Relaxed structures from a DFT study of these cases:
- an In vacancy with added H near the interface of amorphous HfO2 on amorphous In2O3
- an In vacancy near the interface of amorphous HfO2 on amorphous In2O3

They can include metastable forms and reference structures, such as a clean host or a free molecule. Learned potentials proposed many of the starting structures, and made any amorphous part.

A periodic cell (Hf40In51O158, charge -1), relaxed in r2SCAN:
249
Lattice="11 0 0 0 11 0 0 0 26.2338" pbc="T T T"
O 7.772 3.776 0.044
O 10.895 9.496 0.019
O 9.546 7.109 0.218
Hf 7.726 8.16 0.172
Hf 5.751 5.37 0.322
O 5.882 9.459 0.27
O 0.058 4.607 0.437
In 1.909 5.711 0.481
O 4.036 6.367 0.523
In 9.877 0.256 0.62
O 1.107 0.805 0.604
O 7.756 0.91 0.792
O 2.758 3.67 1.017
O 2.864 9.623 1.136
In 5.748 0.323 1.419
In 4.387 8.216 1.39
In 0.805 2.932 1.455
O 3.801 1.249 1.626
O 8.718 9.321 1.641
O 6.622 7.155 1.67
O 9.95 2.001 1.904
In 10.76 8.272 1.87
In 7.949 2.841 2.078
O 5.638 4.55 2.134
O 1.555 7.18 2.066
In 2.165 0.109 2.458
O 6.127 1.978 2.693
In 4.218 3.033 2.721
O 1.051 4.7 2.961
O 0.259 10.11 3.072
O 8.273 4.645 3.167
O 5.681 10.098 3.222
O 1.417 1.909 3.318
In 7.531 9.073 3.287
O 4.324 7.401 3.382
In 6.486 5.897 3.485
In 10.195 5.28 3.672
O 10.028 7.397 3.712
In 2.403 6.358 3.778
In 10.34 1.368 3.91
O 8.299 1.891 4.104
O 3.544 4.446 4.215
O 7.158 7.529 4.531
O 2.756 10.461 4.476
In 6.403 0.845 4.571
O 4.386 1.916 4.666
In 1.603 3.552 4.712
O 10.456 3.349 4.782
In 4.307 8.937 4.848
O 7.975 10.309 4.91
In 0.871 9.509 5.028
O 2.308 7.952 5.284
O 6.446 4.924 5.438
In 8.334 3.523 5.49
O 1.286 5.527 5.609
In 8.98 7.466 5.626
O 10.809 0.399 5.678
O 9.285 5.438 5.747
In 4.853 3.598 5.846
In 3.266 0.777 6.099
O 5.181 10.569 6.14
O 6.733 2.297 6.221
O 1.914 2.498 6.47
O 10.436 8.796 6.456
O 4.678 7.776 6.646
In 9.087 10.491 6.613
In 2.66 6.624 7.013
In 10.786 4.863 7.115
In 6.061 6.195 7.187
O 7.633 7.77 7.194
O 4.215 5.061 7.265
O 9.673 2.985 7.415
In 0.412 1.512 7.542
O 4.266 2.172 7.517
O 1.991 10.797 7.535
In 5.862 9.18 7.82
In 6.083 1.223 7.869
O 7.525 10.652 8.041
O 1.629 4.957 8.171
O 10.167 6.412 8.409
O 10.241 10.981 8.35
In 3.017 3.514 8.536
In 0.438 9.144 8.546
O 7.299 5.004 8.598
O 1.784 7.596 8.636
O 4.892 10.724 9.02
In 8.3 7.03 9.087
O 6.046 7.561 9.151
In 8.747 3.321 9.347
O 1.603 2.046 9.359
In 2.83 0.262 9.486
O 6.713 2.194 9.606
O 9.64 8.776 9.743
In 0.774 5.951 9.815
O 10.556 4.163 9.865
In 8.797 10.71 9.949
O 4.065 4.042 10.22
In 6.068 4.302 10.209
O 1.449 9.956 10.297
O 9.419 1.613 10.623
In 5.799 0.535 10.867
O 7.105 9.856 10.95
In 0.453 2.777 11.127
O 3.815 0.917 11.228
O 7.881 4.037 11.25
O 7.958 7.028 11.163
O 3.733 7.342 11.167
In 5.849 7.83 11.237
O 1.663 4.785 11.508
O 0.548 7.212 11.523
In 2.181 8.563 11.587
O 5.791 5.724 11.763
In 9.654 8.048 11.777
In 3.674 5.369 11.958
In 8.382 2.382 12.421
O 6.81 1.015 12.562
O 9.359 9.919 12.658
O 1.241 1.733 12.801
In 3.272 2.087 12.849
O 10.234 3.6 12.755
In 7.723 5.541 12.819
O 4.413 3.71 13.125
In 0.232 5.459 13.053
O 5.704 8.753 13.155
O 9.47 6.659 13.391
O 2.883 9.113 13.428
In 7.293 10.128 13.441
O 10.517 9.426 13.495
O 9.223 1.605 14.123
O 7.168 3.607 14.059
O 3.887 6.133 14.122
O 1.359 4.14 14.329
O 3.701 0.958 14.497
Hf 0.063 2.568 14.549
O 6.68 6.106 14.532
In 2 10.575 14.566
O 0.724 6.646 14.741
Hf 4.331 8.165 14.679
Hf 5.34 4.41 14.803
O 8.276 8.875 15.035
O 6.868 0.376 15.205
Hf 10.287 8.101 15.204
O 0.542 0.722 15.332
Hf 2.313 5.585 15.505
Hf 7.929 2.31 15.558
O 9.605 3.735 15.577
O 1.051 9 15.626
O 3.499 3.933 15.906
O 5.803 8.402 15.946
O 3.63 9.864 15.998
Hf 4.835 0.66 16.152
O 5.833 2.701 16.162
O 9.236 6.601 16.314
Hf 7.112 7.014 16.338
O 3.195 7.287 16.27
O 5.649 5.473 16.647
Hf 8.023 10.213 16.608
O 9.067 0.96 16.67
O 0.728 2.685 16.689
O 9.975 9.485 16.935
Hf 9.367 4.795 17.244
Hf 2.191 8.714 17.249
Hf 0.04 0.899 17.377
O 7.971 3.329 17.442
O 1.703 5.189 17.391
O 6.145 10.774 17.509
O 3.554 1.25 17.564
Hf 2.492 3.217 17.612
O 7.729 8.475 17.803
Hf 6.182 4.103 17.935
O 1.378 10.489 17.968
O 0.625 7.598 18.102
O 7.593 5.731 18.177
O 4.339 3.547 18.508
O 10.545 4.582 18.816
Hf 9.929 8.71 18.827
O 8.414 10.473 18.872
O 1.428 1.761 18.962
O 10.006 1.673 19.088
O 3.105 9.061 19.141
Hf 6.511 9.751 19.158
Hf 2.816 0.234 19.326
Hf 1.166 5.923 19.32
O 5.78 7.928 19.403
O 2.041 3.976 19.621
O 3.168 6.192 19.662
O 4.846 10.81 19.834
O 9.063 7.249 19.881
O 6.097 4.578 20.01
Hf 0.172 3.034 20.131
Hf 7.131 6.473 20.125
O 10.471 9.987 20.281
Hf 8.881 0.705 20.455
Hf 4.014 3.902 20.454
Hf 3.981 7.72 20.463
O 7.153 1.909 20.587
O 0.503 7.507 20.635
O 3.62 1.857 20.686
O 7.063 10.382 21.113
O 0.23 5.002 21.215
O 1.955 10.826 21.228
Hf 5.451 0.978 21.333
O 8.361 5.23 21.293
O 9.52 2.603 21.383
O 5.456 6.67 21.471
Hf 0.836 9.178 21.718
Hf 7.408 3.579 21.846
Hf 9.868 6.61 21.817
O 1.044 2.553 22.013
O 3.104 4.788 22.028
O 7.779 7.69 21.959
O 2.79 8.153 22.022
O 5.292 3.022 22.066
O 9.284 0.209 22.394
O 10.015 8.595 22.635
O 4.37 0.148 22.767
Hf 2.425 1.137 22.841
Hf 8.02 9.63 22.898
Hf 1.259 4.521 23.029
O 0.657 6.551 23.222
Hf 10.196 1.878 23.302
O 6.447 4.823 23.251
Hf 6.458 6.851 23.307
O 8.108 2.771 23.519
Hf 4.411 4.438 23.603
O 6.132 8.861 23.622
O 0.772 0.68 23.808
O 1.177 9.112 23.806
O 6.947 0.229 23.856
O 2.982 2.855 23.85
O 9.225 6.335 23.868
O 4.528 6.479 23.892
O 10.685 3.752 24.027
Hf 2.644 7.364 23.957
O 2.469 5.279 24.541
Hf 5.066 10.356 24.54
Hf 10.501 7.917 24.646
O 8.624 9.032 24.795
O 3.119 0.419 24.866
O 3.575 8.925 24.899
O 9.405 1.281 25.101
Hf 7.43 1.783 25.143
In 9.416 4.884 25.422
O 6.88 6.611 25.38
O 4.984 3.88 25.484
O 1.347 7.478 25.612
Hf 1.835 10.031 25.604
O 5.462 1.167 25.656
In 3.544 2.231 25.888

A periodic cell (Hf40In51O158, charge -1), relaxed in r2SCAN:
249
Lattice="11 0 0 0 11 0 0 0 26.2338" pbc="T T T"
O 10.899 9.491 0.02
O 7.763 3.798 0.053
O 9.552 7.108 0.217
Hf 7.731 8.171 0.171
Hf 5.77 5.341 0.317
O 5.892 9.458 0.274
O 0.069 4.604 0.423
In 1.918 5.71 0.47
O 4.055 6.351 0.523
In 9.881 0.254 0.61
O 1.117 0.79 0.608
O 7.757 0.913 0.795
O 2.768 3.664 1.014
O 2.882 9.606 1.148
In 5.754 0.312 1.425
In 0.814 2.929 1.446
In 4.411 8.2 1.385
O 3.808 1.237 1.628
O 8.724 9.328 1.641
O 6.652 7.177 1.702
O 9.961 1.998 1.892
In 10.753 8.264 1.873
In 7.958 2.827 2.077
O 5.644 4.539 2.135
O 1.544 7.165 2.061
In 2.179 0.096 2.464
O 6.134 1.968 2.698
In 4.226 3.017 2.723
O 1.048 4.681 2.95
O 0.275 10.092 3.068
O 8.279 4.621 3.176
O 5.688 10.073 3.229
O 1.43 1.899 3.308
In 7.533 9.015 3.279
O 4.337 7.37 3.371
In 6.49 5.88 3.491
In 10.202 5.278 3.676
O 9.986 7.391 3.704
In 2.414 6.333 3.752
In 10.361 1.352 3.891
O 8.318 1.852 4.093
O 3.547 4.426 4.212
O 2.775 10.436 4.48
In 6.416 0.818 4.561
O 7.139 7.507 4.569
O 4.394 1.885 4.664
In 1.606 3.536 4.704
O 10.463 3.33 4.78
In 4.321 8.91 4.835
O 7.972 10.271 4.897
In 0.888 9.477 5.018
O 2.32 7.921 5.253
O 6.445 4.893 5.431
In 8.338 3.495 5.468
O 1.264 5.511 5.578
O 10.849 0.384 5.653
O 9.27 5.42 5.731
In 8.966 7.447 5.658
In 4.854 3.567 5.845
In 3.282 0.745 6.11
O 6.741 2.272 6.202
O 5.201 10.553 6.17
O 10.435 8.774 6.436
O 1.943 2.473 6.451
O 4.685 7.757 6.627
In 9.12 10.489 6.562
In 2.664 6.571 6.967
In 10.763 4.838 7.098
In 6.06 6.178 7.16
O 7.605 7.755 7.235
O 4.22 5.038 7.255
O 9.65 2.955 7.397
In 0.443 1.51 7.521
O 4.284 2.153 7.514
O 2.039 10.761 7.556
In 6.093 1.195 7.846
In 5.861 9.163 7.811
O 7.566 10.661 8.013
O 1.62 4.885 8.124
O 10.316 10.953 8.282
O 10.129 6.393 8.376
In 3.009 3.455 8.543
O 7.279 5.029 8.601
O 1.777 7.525 8.56
In 0.447 9.068 8.557
In 8.289 7.042 9.135
O 4.936 10.709 9.084
O 5.968 7.591 9.192
In 8.725 3.349 9.329
O 1.593 1.987 9.357
In 2.791 0.158 9.545
O 6.693 2.217 9.576
O 9.622 8.792 9.713
O 10.552 4.126 9.823
In 0.781 5.902 9.758
In 8.895 10.78 9.81
O 4.047 4.052 10.202
In 6.038 4.331 10.192
O 1.428 9.836 10.335
O 9.382 1.633 10.606
O 7.114 9.863 10.796
In 5.734 0.674 10.853
In 0.442 2.749 11.11
O 3.749 0.971 11.229
O 7.844 4.056 11.238
O 7.888 7.087 11.189
In 5.637 7.777 11.246
O 3.496 7.355 11.34
O 0.381 7.044 11.421
O 1.639 4.675 11.482
O 5.714 5.72 11.765
In 9.589 8.152 11.823
O 8.223 9.931 11.828
In 1.832 8.527 11.908
In 3.595 5.339 11.966
In 8.319 2.392 12.418
O 6.683 1.054 12.574
O 10.197 3.551 12.731
O 1.197 1.704 12.81
In 7.68 5.584 12.805
In 3.215 2.09 12.902
In 0.175 5.407 12.985
O 4.379 3.705 13.139
O 5.653 8.782 13.097
O 10.921 9.034 13.184
O 9.434 6.632 13.394
O 2.935 9.143 13.539
In 7.082 10.211 13.624
O 7.142 3.66 14.038
O 9.152 1.599 14.115
O 3.902 6.121 14.155
O 1.327 4.118 14.32
Hf 0.032 2.535 14.539
O 6.658 6.158 14.537
O 3.672 0.971 14.553
O 0.797 6.64 14.601
Hf 4.341 8.158 14.709
In 1.999 10.565 14.67
Hf 5.313 4.451 14.802
Hf 10.395 8.116 14.942
O 8.501 9.186 14.912
O 6.811 0.49 15.267
O 0.448 0.662 15.308
Hf 2.3 5.571 15.488
Hf 7.905 2.393 15.569
O 9.614 3.766 15.558
O 1.025 8.966 15.707
O 5.948 8.516 15.822
O 3.48 3.942 15.905
O 3.663 9.866 16.079
Hf 4.814 0.675 16.207
O 5.832 2.786 16.191
O 9.224 6.66 16.233
O 3.208 7.291 16.278
Hf 7.127 7.026 16.355
Hf 8.076 10.293 16.628
O 9.02 1.08 16.696
O 0.748 2.632 16.652
O 5.629 5.547 16.655
O 10.046 9.785 17.098
Hf 9.39 4.862 17.205
Hf 2.201 8.691 17.308
Hf 0.004 0.848 17.394
O 7.978 3.43 17.429
O 1.652 5.205 17.37
O 6.151 10.788 17.524
O 3.571 1.31 17.613
Hf 2.46 3.22 17.611
O 7.808 8.524 17.757
Hf 6.169 4.163 17.928
O 1.48 10.525 17.917
O 0.611 7.619 18.147
O 7.597 5.796 18.168
O 4.317 3.623 18.495
O 10.526 4.595 18.811
Hf 9.93 8.748 18.831
O 8.363 10.514 18.929
O 1.401 1.76 18.975
O 9.991 1.672 19.104
O 3.098 9.063 19.188
Hf 6.498 9.772 19.171
Hf 2.812 0.254 19.339
Hf 1.145 5.929 19.338
O 5.79 7.929 19.37
O 2.021 3.985 19.614
O 3.156 6.201 19.661
O 4.84 10.829 19.834
O 9.059 7.274 19.895
O 6.104 4.597 20.008
Hf 0.152 3.043 20.128
Hf 7.142 6.491 20.132
O 10.495 10 20.279
Hf 4.003 3.924 20.444
Hf 8.855 0.737 20.476
Hf 3.99 7.715 20.473
O 7.138 1.932 20.594
O 3.617 1.884 20.676
O 0.513 7.503 20.67
O 7.026 10.401 21.149
O 0.222 5.012 21.216
O 1.964 10.84 21.243
Hf 5.438 1.001 21.335
O 8.36 5.249 21.306
O 9.503 2.631 21.392
O 5.473 6.69 21.474
Hf 0.845 9.186 21.724
Hf 9.864 6.63 21.825
Hf 7.402 3.599 21.851
O 1.033 2.565 22.015
O 3.097 4.806 22.026
O 7.781 7.711 21.969
O 2.801 8.156 22.029
O 5.283 3.048 22.064
O 9.277 0.223 22.401
O 10.022 8.614 22.642
O 4.374 0.174 22.778
Hf 2.41 1.146 22.853
Hf 8.018 9.643 22.907
Hf 1.253 4.53 23.029
O 0.647 6.554 23.242
Hf 10.186 1.895 23.307
O 6.449 4.832 23.264
Hf 6.472 6.858 23.319
O 8.091 2.773 23.522
Hf 4.407 4.446 23.599
O 6.137 8.863 23.64
O 0.757 0.696 23.811
O 1.19 9.122 23.81
O 6.955 0.227 23.886
O 2.977 2.864 23.853
O 9.207 6.355 23.872
O 4.535 6.484 23.887
O 10.671 3.772 24.023
Hf 2.654 7.37 23.959
O 2.474 5.285 24.54
Hf 5.067 10.361 24.542
Hf 10.508 7.927 24.648
O 8.634 9.045 24.804
O 3.11 0.414 24.87
O 3.589 8.921 24.907
O 9.404 1.306 25.111
Hf 7.423 1.791 25.149
In 9.417 4.904 25.428
O 6.877 6.617 25.397
O 4.991 3.87 25.475
O 1.363 7.493 25.617
Hf 1.846 10.014 25.624
O 5.457 1.166 25.666
In 3.544 2.225 25.888

A periodic cell (Hf40In51O158, charge -1), relaxed in r2SCAN:
249
Lattice="11 0 0 0 11 0 0 0 26.2338" pbc="T T T"
O 10.89 9.511 0.021
O 9.515 7.16 0.228
Hf 7.712 8.199 0.194
O 5.867 9.511 0.208
Hf 5.555 5.546 0.338
O 0.023 4.618 0.398
In 9.852 0.269 0.61
O 1.083 0.84 0.575
In 1.817 5.77 0.604
O 3.898 6.547 0.59
O 7.742 0.902 0.738
O 2.731 3.728 0.998
O 2.846 9.68 1.121
In 5.742 0.378 1.376
In 0.776 2.956 1.433
O 3.786 1.302 1.59
In 4.423 8.367 1.553
O 6.517 7.269 1.681
O 8.688 9.363 1.651
O 9.92 2.016 1.868
In 10.71 8.361 1.939
In 7.943 2.903 2.046
O 5.587 4.659 2.107
O 1.492 7.282 2.131
In 2.147 0.155 2.458
O 6.107 2.051 2.623
In 4.19 3.115 2.683
O 1.019 4.77 2.889
O 8.26 4.767 3.007
O 5.642 10.092 3.101
O 0.229 10.187 3.101
O 1.383 1.958 3.283
In 7.521 9.133 3.329
In 6.503 5.96 3.483
O 4.297 7.497 3.493
In 10.161 5.343 3.635
O 9.93 7.452 3.722
In 2.38 6.463 3.826
In 10.294 1.409 3.889
O 8.261 2.002 4.055
O 3.5 4.555 4.171
In 6.347 0.945 4.523
O 2.731 10.522 4.46
O 4.321 2.05 4.584
O 7.131 7.593 4.578
O 10.437 3.408 4.721
In 1.584 3.614 4.658
O 7.944 10.444 4.866
In 4.312 9.03 4.984
In 0.87 9.619 5.105
O 6.437 4.999 5.417
O 2.299 8.038 5.355
In 8.319 3.547 5.523
O 1.25 5.588 5.564
O 10.711 0.448 5.665
O 9.25 5.455 5.697
In 8.946 7.478 5.7
In 4.818 3.705 5.796
O 5.152 10.783 6.009
In 3.231 0.875 6.063
O 6.691 2.372 6.177
O 1.83 2.533 6.418
O 10.384 8.845 6.446
In 9.007 10.514 6.624
O 4.699 7.963 6.798
In 10.778 4.854 7.045
In 2.651 6.682 7.025
O 4.193 5.167 7.216
In 6.04 6.274 7.184
O 7.621 7.804 7.301
O 4.236 2.31 7.414
O 9.644 2.993 7.352
O 1.893 10.817 7.444
In 0.351 1.5 7.502
In 5.996 1.238 7.767
O 7.454 10.708 8.025
O 1.617 4.951 8.114
In 5.885 9.144 8.239
O 10.145 6.412 8.304
O 10.168 10.99 8.37
In 2.986 3.518 8.528
O 7.355 4.944 8.55
O 1.731 7.606 8.611
In 0.323 9.103 8.555
O 4.666 10.854 8.834
In 8.317 6.957 9.159
O 5.96 7.223 9.195
O 1.555 2.037 9.317
In 8.697 3.313 9.281
In 2.663 0.184 9.47
O 6.613 2.198 9.555
In 0.741 5.945 9.73
O 9.555 8.73 9.683
O 10.508 4.182 9.804
In 8.676 10.668 9.983
In 6.064 4.374 10.15
O 4.069 4.056 10.185
O 1.365 9.854 10.331
O 6.54 9.67 10.356
O 9.355 1.674 10.563
In 5.63 0.543 10.735
In 0.379 2.763 11.029
O 3.664 0.865 11.223
O 7.848 4.062 11.241
O 7.982 7.113 11.241
O 3.6 7.347 11.309
In 5.76 7.801 11.26
O 0.425 7.089 11.416
O 1.665 4.692 11.464
O 5.773 5.708 11.811
In 9.692 8.287 11.845
In 1.955 8.53 11.822
In 3.658 5.327 11.926
O 8.819 10.144 12.022
In 8.24 2.327 12.325
O 6.652 0.964 12.445
O 10.184 3.664 12.708
O 1.17 1.724 12.751
In 3.224 2.055 12.841
In 7.779 5.607 12.774
In 0.276 5.487 12.947
O 4.39 3.661 13.139
O 5.844 8.701 13.212
O 0.21 9.015 13.278
O 9.546 6.708 13.424
In 7.338 10.186 13.443
O 3.093 9.016 13.501
O 9.199 1.594 14.018
O 7.193 3.552 14.046
O 4.016 6.049 14.189
Hf 10.994 2.614 14.306
O 1.367 4.111 14.3
O 3.627 0.93 14.53
O 6.805 6.054 14.58
In 2.119 10.425 14.589
O 0.908 6.611 14.665
Hf 4.491 8.069 14.694
Hf 5.398 4.382 14.77
Hf 10.494 8.07 14.919
O 8.634 9.125 14.973
O 6.896 0.4 15.201
O 0.707 0.857 15.499
Hf 7.957 2.293 15.539
Hf 2.383 5.496 15.499
O 9.751 3.662 15.629
O 1.055 9.081 15.777
O 3.567 3.845 15.911
O 6.008 8.381 15.941
O 3.732 9.789 16.039
Hf 4.888 0.628 16.136
O 5.885 2.664 16.192
O 0.976 2.096 16.287
O 9.315 6.585 16.297
O 3.243 7.207 16.302
Hf 7.211 6.932 16.41
O 9.131 0.979 16.598
Hf 8.095 10.215 16.635
O 5.7 5.426 16.663
Hf 9.432 4.792 17.229
O 1.645 4.95 17.325
Hf 2.333 8.669 17.304
O 10.088 9.769 17.261
O 8.026 3.331 17.407
O 6.104 10.653 17.44
Hf 10.948 0.644 17.592
O 3.649 1.195 17.607
Hf 2.659 3.118 17.633
O 7.919 8.467 17.819
Hf 6.245 4.067 17.948
O 0.731 7.497 18.073
O 1.5 10.422 18.082
O 7.638 5.694 18.213
O 4.393 3.495 18.536
O 10.589 4.488 18.794
O 8.229 10.698 18.83
O 1.44 1.774 18.855
Hf 10.075 8.541 18.87
O 10.036 1.626 19.114
Hf 6.497 9.743 19.146
O 3.269 9.072 19.156
Hf 1.221 5.845 19.319
Hf 2.918 0.207 19.392
O 5.845 7.866 19.394
O 2.136 3.927 19.637
O 3.169 6.249 19.564
O 9.07 7.166 19.917
O 4.936 10.828 19.928
O 6.125 4.517 20.05
Hf 0.224 2.997 20.142
Hf 7.145 6.435 20.177
O 10.409 9.938 20.247
Hf 8.853 0.681 20.466
Hf 4.078 3.756 20.527
Hf 4.022 7.678 20.491
O 7.155 1.879 20.647
O 0.482 7.516 20.564
O 3.628 1.788 20.791
O 7.117 10.291 21.108
O 0.294 4.986 21.169
O 1.892 10.807 21.194
O 8.401 5.186 21.33
O 9.554 2.567 21.367
O 5.472 6.663 21.514
Hf 5.592 0.843 21.57
Hf 0.835 9.152 21.736
Hf 9.885 6.572 21.835
Hf 7.423 3.551 21.869
O 1.076 2.537 21.997
O 3.178 4.778 21.997
O 7.79 7.655 21.981
O 2.762 8.103 22.011
O 5.331 2.933 22.168
O 9.297 0.173 22.397
O 10.01 8.566 22.632
O 4.224 10.971 22.735
Hf 2.449 1.119 22.836
Hf 8.032 9.6 22.88
Hf 1.304 4.501 23.029
O 0.65 6.523 23.189
Hf 10.212 1.849 23.289
O 6.453 4.82 23.251
Hf 6.489 6.841 23.366
O 6.759 0.367 23.534
O 8.187 2.803 23.524
Hf 4.425 4.444 23.634
O 6.162 8.867 23.646
O 0.789 0.652 23.8
O 2.975 2.865 23.835
O 1.158 9.089 23.812
O 9.201 6.334 23.884
O 10.726 3.728 24
O 4.559 6.484 23.976
Hf 2.627 7.356 23.991
O 2.489 5.281 24.514
Hf 5.031 10.342 24.543
Hf 10.476 7.923 24.681
O 8.601 9.073 24.801
O 3.123 0.461 24.878
O 3.532 8.952 24.875
O 9.365 1.173 25.026
Hf 7.435 1.815 25.122
In 9.403 4.844 25.373
O 6.88 6.608 25.429
O 4.961 3.943 25.53
O 5.478 1.183 25.588
O 1.299 7.431 25.606
Hf 1.817 10.082 25.598
In 3.536 2.271 25.889
O 7.853 3.639 26.191

A periodic cell (Hf40In51O158, charge -1), relaxed in r2SCAN:
249
Lattice="11 0 0 0 11 0 0 0 26.2338" pbc="T T T"
O 10.903 9.523 0.039
O 9.52 7.172 0.237
Hf 7.72 8.207 0.193
O 5.878 9.524 0.22
Hf 5.534 5.571 0.314
O 0.009 4.625 0.434
In 9.856 0.281 0.6
O 1.093 0.855 0.579
In 1.808 5.775 0.646
O 3.88 6.565 0.602
O 7.754 0.914 0.729
O 2.736 3.737 1.004
O 2.852 9.691 1.144
In 5.755 0.399 1.369
In 0.786 2.953 1.432
O 3.797 1.32 1.591
In 4.428 8.379 1.559
O 6.504 7.29 1.681
O 8.696 9.37 1.655
O 9.931 2.018 1.876
In 10.719 8.381 1.942
In 7.956 2.911 2.034
O 5.586 4.681 2.087
O 1.498 7.304 2.168
In 2.159 0.175 2.466
O 6.118 2.071 2.623
In 4.2 3.137 2.681
O 1.038 4.792 2.909
O 8.258 4.767 3.028
O 5.644 10.13 3.112
O 0.236 10.207 3.121
O 1.393 1.975 3.298
In 7.508 9.157 3.316
In 6.499 5.972 3.471
O 4.291 7.526 3.511
In 10.165 5.341 3.625
O 9.953 7.45 3.72
In 10.302 1.414 3.896
In 2.385 6.49 3.869
O 8.272 2.017 4.065
O 3.515 4.574 4.183
In 6.364 0.964 4.52
O 2.743 10.539 4.468
O 4.332 2.074 4.59
O 7.137 7.606 4.556
O 10.446 3.421 4.728
In 1.594 3.634 4.671
O 7.967 10.45 4.861
In 4.318 9.051 4.999
In 0.885 9.643 5.115
O 6.442 5.027 5.421
O 2.306 8.063 5.419
In 8.338 3.571 5.529
O 1.291 5.602 5.614
O 10.726 0.472 5.686
O 9.279 5.475 5.723
In 8.962 7.501 5.654
In 4.826 3.727 5.808
O 5.164 10.806 6.017
In 3.239 0.91 6.054
O 6.697 2.407 6.175
O 1.837 2.579 6.45
O 10.408 8.852 6.456
In 9.023 10.526 6.627
O 4.719 7.978 6.807
In 10.81 4.888 7.074
In 2.66 6.722 7.105
O 4.202 5.184 7.247
In 6.058 6.288 7.18
O 7.665 7.811 7.267
O 4.241 2.317 7.439
O 9.679 3.03 7.397
O 1.92 10.863 7.443
In 0.355 1.525 7.529
In 6.016 1.253 7.756
O 7.472 10.732 7.998
O 1.622 5.018 8.193
In 5.955 9.178 8.193
O 10.197 6.42 8.371
O 10.175 10.993 8.387
In 2.987 3.558 8.531
In 0.321 9.126 8.549
O 7.366 4.947 8.58
O 1.762 7.655 8.747
O 4.721 10.834 8.857
In 8.333 6.95 9.126
O 6.029 7.286 9.157
O 1.549 2.089 9.344
In 8.724 3.307 9.335
In 2.715 0.281 9.431
O 6.643 2.211 9.539
O 9.588 8.707 9.721
In 0.723 5.956 9.848
O 10.504 4.196 9.926
In 8.748 10.645 10.08
O 4.056 4.036 10.22
In 6.065 4.317 10.162
O 1.351 9.995 10.29
O 6.698 9.709 10.367
O 9.398 1.643 10.606
In 5.697 0.55 10.729
In 0.392 2.743 11.128
O 3.733 0.923 11.181
O 7.999 7.035 11.217
O 3.733 7.335 11.153
In 5.849 7.798 11.21
O 7.843 4.004 11.293
O 1.655 4.789 11.521
In 2.175 8.563 11.476
O 0.519 7.227 11.59
O 5.79 5.711 11.754
In 3.678 5.366 11.944
In 9.657 8.153 11.872
O 9.003 10.043 12.159
O 6.81 0.896 12.388
In 8.354 2.319 12.422
O 1.254 1.655 12.81
In 3.274 2.13 12.79
O 10.242 3.576 12.799
In 7.721 5.549 12.788
O 4.448 3.711 13.119
In 0.247 5.435 13.073
O 5.744 8.729 13.11
O 2.943 9.192 13.292
In 7.324 10.109 13.414
O 9.494 6.684 13.45
O 9.258 1.543 14.112
O 7.163 3.418 14.095
O 3.822 6.137 14.068
O 0.226 9.227 14.115
O 1.432 4.06 14.287
O 3.805 1.003 14.441
In 2.071 10.696 14.368
Hf 4.277 8.145 14.543
Hf 0.089 2.54 14.556
O 6.683 5.931 14.552
Hf 5.388 4.253 14.823
O 8.365 8.871 14.929
O 0.618 6.402 14.954
O 6.918 0.308 15.184
Hf 10.186 7.842 15.318
O 1.031 8.902 15.349
O 0.655 0.712 15.369
Hf 2.36 5.506 15.509
Hf 7.973 2.192 15.58
O 9.614 3.633 15.628
O 5.746 8.302 15.805
O 3.533 3.838 15.909
O 3.568 9.864 15.914
Hf 4.871 0.625 16.134
O 5.855 2.599 16.206
O 3.145 7.289 16.201
O 9.052 6.424 16.323
Hf 6.969 6.894 16.382
Hf 8.085 10.088 16.58
O 9.164 0.825 16.663
O 0.779 2.7 16.712
O 5.61 5.346 16.7
O 9.958 9.172 16.957
Hf 2.273 8.758 17.216
Hf 9.329 4.685 17.293
Hf 0.108 0.92 17.388
O 1.852 5.139 17.433
O 7.973 3.204 17.499
O 6.19 10.766 17.494
O 3.576 1.139 17.571
Hf 2.552 3.174 17.638
O 7.528 8.421 17.678
Hf 6.205 4.006 18.014
O 0.749 7.548 18.034
O 1.284 10.395 18.023
O 7.558 5.632 18.267
O 4.392 3.396 18.573
O 10.607 4.567 18.789
O 8.512 10.329 18.846
Hf 10.152 8.685 18.947
O 1.5 1.723 18.978
O 3.207 9.049 18.994
O 10.05 1.669 19.061
Hf 6.553 9.692 19.114
Hf 1.252 5.904 19.294
Hf 2.895 0.194 19.366
O 5.804 7.879 19.424
O 2.115 3.949 19.648
O 3.187 6.269 19.674
O 9.04 7.31 19.858
O 4.904 10.694 19.955
Hf 0.221 3.024 20.124
O 6.089 4.514 20.104
Hf 7.129 6.449 20.184
Hf 8.939 0.645 20.418
O 10.52 10.046 20.374
Hf 4.07 3.722 20.527
O 0.471 7.588 20.548
Hf 4.022 7.752 20.502
O 7.188 1.845 20.583
O 3.665 1.738 20.778
O 7.169 10.291 21.058
O 0.283 5.024 21.181
O 1.984 10.763 21.209
O 9.569 2.572 21.349
O 8.421 5.2 21.271
Hf 5.611 0.81 21.524
O 5.454 6.715 21.535
Hf 7.441 3.538 21.815
Hf 9.886 6.608 21.815
Hf 0.867 9.175 21.798
O 1.092 2.552 21.986
O 3.186 4.752 22.012
O 7.806 7.645 21.985
O 2.777 8.122 22.051
O 5.361 2.892 22.157
O 9.273 0.213 22.386
O 10.012 8.59 22.654
O 4.262 10.988 22.75
Hf 2.478 1.124 22.818
Hf 8.04 9.617 22.877
Hf 1.304 4.526 23.009
O 6.462 4.826 23.196
O 0.66 6.559 23.182
Hf 10.231 1.86 23.264
Hf 6.494 6.843 23.367
O 6.787 0.353 23.532
O 8.192 2.818 23.499
Hf 4.443 4.432 23.621
O 6.171 8.871 23.64
O 0.798 0.631 23.739
O 3.01 2.851 23.84
O 9.22 6.332 23.875
O 1.169 9.083 23.865
O 10.748 3.727 24.007
O 4.579 6.465 24.026
Hf 2.638 7.347 24.024
O 2.487 5.277 24.508
Hf 5.044 10.347 24.542
Hf 10.481 7.921 24.69
O 8.606 9.082 24.805
O 3.126 0.459 24.881
O 3.549 8.95 24.903
O 9.386 1.186 25.012
Hf 7.453 1.817 25.093
In 9.418 4.833 25.358
O 6.896 6.609 25.432
O 4.976 3.946 25.527
O 5.492 1.19 25.577
O 1.294 7.41 25.629
Hf 1.836 10.086 25.616
In 3.549 2.278 25.884
O 7.877 3.632 26.182
